First-principles data

compound & space group & case & method & remark & activation energy for diffusion with a frozen-in vacancy concentration [eV] \\
\hline
IrO2 & P42/mnm & V migration by the vacancy mechanism, on Ir's site, paired with a vacancy of Ir & optB86b-vdW on r2SCAN geometries & the same calculation in r2SCAN missed its lab check & 3.85 \\
VN & P-6m2 & vacancy-mediated Ir diffusion, on the N sublattice, in a pair with one N vacancy & PBEsol on r2SCAN geometries & the same calculation in r2SCAN missed its lab check; may not be converged with the cell's size; an upper bound & 2.28 \\
AlTa2C & P63/mmc & vacancy-mediated Li diffusion, on the Al sublattice, in a pair with one Al vacancy & PBEsol on r2SCAN geometries & the same calculation in r2SCAN missed its lab check & 0.95 \\
TiB2 & P6/mmm & vacancy-mediated Zr diffusion, on the Ti sublattice, in a pair with one Ti vacancy & optB86b-vdW on r2SCAN geometries & the same calculation in r2SCAN missed its lab check; may not be converged with the cell's size & 6.23 \\
Al2Cu & I4/mcm & vacancy-mediated Co diffusion, starting from an Co_Al–V_Al pair, whose minimum-energy arrangement puts Co on the Cu sublattice & r2SCAN & this method missed its lab check & 0.73 \\
TiN & Fm-3m & vacancy-mediated Y diffusion, on the Ti sublattice, in a pair with one Ti vacancy & optB86b-vdW on r2SCAN geometries & the same calculation in r2SCAN missed its lab check & 3.57 \\
ScAl & Pm-3m & Zr migration by the vacancy mechanism, on Sc's site, paired with a vacancy of Sc & r2SCAN & this method missed its lab check; the whole cell distorts, so it may depend on the cell's size & 1.50 \\
AlOs & Pm-3m & vacancy-mediated Sc diffusion, on the Al sublattice, in a pair with one Al vacancy & r2SCAN & this method missed its lab check; an upper bound & 3.99 \\
Ru2Al3 & I4/mmm & Sc migration by the vacancy mechanism, on Al's site, paired with a vacancy of Al & PBEsol on r2SCAN geometries & the same calculation in r2SCAN missed its lab check; an upper bound & 1.08 \\
AlNi & Pm-3m & vacancy-mediated Si diffusion, starting from an Si_Ni–V_Ni pair, whose minimum-energy arrangement puts Si on the Al sublattice & PBEsol on r2SCAN geometries & the same calculation in r2SCAN missed its lab check; an upper bound & 1.90 \\
WC & P-6m2 & Zn migration by the vacancy mechanism, on C's site, paired with a vacancy of C & optB86b-vdW on r2SCAN geometries & the same calculation in r2SCAN missed its lab check & 2.40 \\
TaN & P-6m2 & vacancy-mediated La diffusion, on the Ta sublattice, in a pair with one Ta vacancy & r2SCAN & this method missed its lab check; may not be converged with the cell's size; a structure wasn't relaxed in its final electronic state & 2.41 \\
Pd2Si & P-62m & vacancy-mediated W diffusion, on the Pd sublattice, in a pair with one Pd vacancy & RPBE on r2SCAN geometries & the same calculation in r2SCAN missed its lab check & 1.29 \\
AlRh & Pm-3m & vacancy-mediated Cr diffusion, on the Rh sublattice, in a pair with one Rh vacancy & r2SCAN & this method missed its lab check; an upper bound & 3.55 \\
V2N & P-31m & vacancy-mediated Ge diffusion, substituting for V, as a complex with a vacant V site & RPBE on r2SCAN geometries & the same calculation in r2SCAN missed its lab check & 2.13 \\
Ta2N & P-31m & vacancy-mediated La diffusion, on the Ta sublattice, in a pair with one Ta vacancy & r2SCAN & this method missed its lab check & 3.32 \\